[LAK] AlB2-type TaB2 (P6/mmm) (remark: not checked against measurements): spin-summed Fermi surface area = 53.7 Å⁻², mean Fermi velocity vF = 10.4 ×10⁵ m/s, g(EF), electronic density of states per atom at the Fermi level = 0.314 states/(eV atom)
[DFT-r2SCAN] amorphous Ta39Al14N47 with one added Al atom, largest-void insertion with ionic relaxation, mean of the per-site values (remark: not checked against measurements; a learned potential made the glass): solution energy with bulk aluminum as the reference state = 0.86 eV
[LAK on r2SCAN geometries] a-InGaZnO (In:Ga:Zn = 5:1:3), O atom (bonded to 3 In and 1 Zn; 3.78 Å from the defect) at an O vacancy holding one H (charge +1; as H on metal; the missing O was bonded to 3 In and 1 Zn; nearest metals Zn at 1.6 Å, In at 2.1 Å, In at 2.6 Å, Zn at 3.0 Å and In at 3.0 Å) (remark: such values missed their lab check; a learned potential made the glass): nuclear quadrupole coupling constant C_Q of ¹⁷O = -1.16 MHz
[r2SCAN molecular dynamics] bare Pt(111), one impact of a neutral 4 eV Xe atom, incident at 45° from the normal, on a line that passes 1.09 Å from Pt at the top and 1.00 Å from Pt at the top, slab at 0 K, depths below the host's highest atom, negative above it (remark: one trajectory, not a mean): projectile dNN (t = 1.3 fs) = 4.45 Å, projectile dNN (t = 27.2 fs) = 4.01 Å, projectile dNN (t = 53.7 fs) = 3.61 Å, projectile dNN (t = 80.2 fs) = 3.29 Å, projectile dNN (t = 107.4 fs) = 2.85 Å, projectile dNN (t = 136.6 fs) = 2.35 Å
[r2SCAN with semicore states] amorphous In-Ga oxide (In:Ga = 1:1), In atom (bonded to 6 O at 2.07 to 2.30 Å), defect-free, quenched sample 2 (remark: such values missed their lab check, which had only other elements; a learned potential made the glass): nuclear quadrupole interaction constant C_Q(¹¹⁵In) = -286 MHz
[r2SCAN+rVV10//rev-vdW-DF2] MoH(cyclo[CCHCHCHCH])(CO)3 adsorbed on Mo(110) (remark: the same calculation in rev-vdW-DF2 missed its lab check; some starts fell apart, so it may be short-lived): energy of formation from Mo(s), CH4(g), H2O(g) and H2(g) = 7.64 eV
[r2SCAN+rVV10] surface-hydroxylated α-Al2O3(0001) with bridge-bonded OH at an areal density of 15.3 nm⁻², band of the Al-O stretch of OH bonded to two Al (mixed with the motion of the slab's own bonds; one mode per cell) at the reacting site after the step O-HfCl3* + H2O → O-HfCl2(OH)* + HCl (earlier: HfCl4 binds at O-H and loses Cl as HCl), cell covering 1.4 square nanometres (remark: not checked against measurements; the product may have lower forms; less sure, as it couples to atoms that were held): integrated IR absorption intensity per cell, polarised along the surface normal = 5.8 km/mol
[a collision-limit estimate on CCSD(T)//PBE0-D3(BJ)] gas-phase reaction Cr(CO)5(NMe3) → Cr(CO)5 + NMe3 (remark: not checked against measurements; the program warned about an electronic state): log10 of the upper-bound first-order rate constant (s⁻¹) in the high-pressure limit at 200 °C = 3.9, log10 of the upper-bound first-order rate constant (s⁻¹) in the high-pressure limit at 300 °C = 6.7, log10 of the upper-bound first-order rate constant (s⁻¹) in the high-pressure limit at 400 °C = 8.6